Calculated properties

Calculations on BaTa2O6 (P-31m) with PET-OMAD-S (machine-learned potential) yield an elastic constant C44 of 37.08 GPa, a Poisson's ratio (Hill average) of 0.306, a longitudinal speed of sound in a polycrystal of 4.640 km/s, a transverse speed of sound in a polycrystal of 2.455 km/s and an elastic Debye temperature of 327.9 K.